First-principles data

compound & symmetry & method & result & measured \\
\hline
magnesium copper silicide Mg2Cu3Si & #194 & the RPA on formation and cohesion (on r2SCAN's orbitals) & cohesive energy in the random-phase approximation 3.04 eV per atom; E_f (RPA) -0.21 eV per atom & - \\
rock-salt ScAs & #225 & the RPA on formation and cohesion (on r2SCAN's orbitals) & cohesive energy in the random-phase approximation 4.85 eV per atom & cohesive energy 227 kcal/mol (six-coordinate structure) \\
BeAl2SiN4 & #121 & the RPA on formation and cohesion (on r2SCAN's orbitals) & cohesive energy in the random-phase approximation 5.58 eV per atom; E_f (RPA) -1.43 eV per atom & - \\
zirconium titanium oxide Zr2TiO6 & #15 & the RPA on formation and cohesion (on r2SCAN's orbitals) & cohesive energy in the random-phase approximation 6.93 eV per atom & - \\
Heusler ScNi2Sn & Fm-3m & the RPA on formation and cohesion (on r2SCAN's orbitals) & cohesive energy in the random-phase approximation 4.51 eV per atom & - \\
titanium iridium silicide TiIrSi & #62 & the RPA on formation and cohesion (on r2SCAN's orbitals) & cohesive energy in the random-phase approximation 6.41 eV per atom & - \\
strontium iridium arsenide SrIrAs & #109 & the RPA on formation and cohesion (on r2SCAN's orbitals) & cohesive energy in the random-phase approximation 4.60 eV per atom & - \\
strontium hafnium arsenide SrHfAs2 & #166 & the RPA on formation and cohesion (on r2SCAN's orbitals) & cohesive energy in the random-phase approximation 4.60 eV per atom & - \\